DFT results

Nb2CN (space group P-6m2), 3 + 3 superlattice; DFT (r2SCAN); mean density of states in a window of roughly ±0.4 eV centred on E_F 0.458 states/eV per atom
MoNbS4 (space group #187); TPSS (remark: doubtful); mean density of states in a window of roughly ±0.4 eV centred on E_F 0.355 states/eV per atom
Hf3Zr3O2 (space group P312), 2 + 2 superlattice; DFT (PBE) (remark: doubtful: the k-mesh, or the interpolation on it, may be too coarse); mean density of states in a window of roughly ±0.4 eV centred on E_F 0.618 states/eV per atom
Ru2NbTi (space group #123); DFT (r2SCAN); mean density of states in a window of roughly ±0.4 eV centred on E_F 0.642 states/eV per atom
NbTaCN (space group #25), 1 + 1 superlattice; DFT (PBE); mean density of states in a window of roughly ±0.4 eV centred on E_F 0.529 states/eV per atom; Voigt–Reuss–Hill shear modulus 183.9 GPa; aggregate Young's modulus Y (VRH) 458.2 GPa; highest Γ-point phonon frequency of the simulation cell 600.9 1/cm
PdPtGe2 (space group Pmc21); DFT (PBE); mean density of states in a window of roughly ±0.4 eV centred on E_F 0.269 states/eV per atom
MoWTi2Si4 (space group #25); DFT (PBE); mean density of states in a window of roughly ±0.4 eV centred on E_F 0.456 states/eV per atom
Re2SSeTe2 (space group #156); LDA+SOC; mean density of states in a window of roughly ±0.4 eV centred on E_F 0.734 states/eV per atom
Co2NiPtSi4 (space group Pmm2), 1 + 1 superlattice; DFT (r2SCAN) (remark: doubtful); mean density of states in a window of roughly ±0.4 eV centred on E_F 0.419 states/eV per atom
CoMnLa2SiGe (space group #25), 1 + 1 superlattice; DFT (PBE) (remark: doubtful: the average over energy may be far from the value at the Fermi level itself, and can even change the other way); mean density of states in a window of roughly ±0.4 eV centred on E_F 0.849 states/eV per atom; DOS spin polarization near E_F -22.61 %
RuZrPb2O6 (space group #160); DFT-LDA; mean density of states in a window of roughly ±0.4 eV centred on E_F 0.356 states/eV per atom; DOS spin polarization near E_F -44.27 %; largest single-site spin moment (m_max) 1.311 Bohr magnetons
Ca3La3Pb2 (space group R-3m), 1 + 1 superlattice; DFT (PBEsol); mean density of states in a window of roughly ±0.4 eV centred on E_F 0.862 states/eV per atom; Voigt–Reuss–Hill shear modulus 24.54 GPa; aggregate Young's modulus Y (VRH) 59.97 GPa; Poisson's ratio ν_H in the Hill approximation 0.222; polycrystalline longitudinal elastic wave velocity v_l 3.302 km/s; polycrystalline transverse sound velocity 1.974 km/s
WMoTi2CN (space group #44), 1 + 1 superlattice; DFT (r2SCAN); mean density of states in a window of roughly ±0.4 eV centred on E_F 0.651 states/eV per atom
A15 Nb3Ga (space group Pm-3n); DFT (PBE); mean density of states in a window of roughly ±0.4 eV centred on E_F 1.253 states/eV per atom
VZrHfN3 (space group #156); DFT (PBEsol) (remark: doubtful); mean density of states in a window of roughly ±0.4 eV centred on E_F 0.541 states/eV per atom
TiNbSr2O6 (space group #123); DFT (r2SCAN); mean density of states in a window of roughly ±0.4 eV centred on E_F 0.193 states/eV per atom
BiInCuPd (space group #156); optB88-vdW; mean density of states in a window of roughly ±0.4 eV centred on E_F 0.426 states/eV per atom
Pt2NiPdGe4 (space group Pm), 1 + 1 superlattice; r2SCAN+rVV10; mean density of states in a window of roughly ±0.4 eV centred on E_F 0.300 states/eV per atom
Ni2Pd2SeSTe2 (space group #156), 2 + 2 superlattice; WC; mean density of states in a window of roughly ±0.4 eV centred on E_F 0.610 states/eV per atom
vacancy-ordered double perovskite WCs2Cl6; DFT (PBE) (remark: doubtful); mean density of states in a window of roughly ±0.4 eV centred on E_F 0.822 states/eV per atom
Nb4Ta2C3N3 (space group #6), 1 + 1 superlattice; DFT (PBE); mean density of states in a window of roughly ±0.4 eV centred on E_F 0.529 states/eV per atom
hcp Cd (space group P63/mmc); DFT-LDA; mean density of states in a window of roughly ±0.4 eV centred on E_F 0.220 states/eV per atom
Ag2SrEuAs2 (space group #164); rSCAN; mean density of states in a window of roughly ±0.4 eV centred on E_F 0.477 states/eV per atom; DOS spin polarization near E_F 79.01 %; largest single-site spin moment (m_max) 6.526 Bohr magnetons
In3NPAs (space group #156); DFT (PBEsol); mean density of states in a window of roughly ±0.4 eV centred on E_F 0.123 states/eV per atom